Task: estimate the r²SCAN result for ε1-copper germanide (Pmmn) (+2% uniaxial strain along [100]).
Answer: volume 12 Å³ per atom

Task: estimate the PET-OMat-S (machine-learned potential) result for MgNi₅Sn (P4/mmm).
Answer: volume 14 Å³ per atom

Q: What does PBEsol give for VW₃ (Immm) (-0.8% biaxial strain in the (010) plane)?
A: The volume is 15 Å³ per atom.

Task: estimate the PBEsol result for HfMo₂Mn (F4̄3m).
Answer: volume 15 Å³ per atom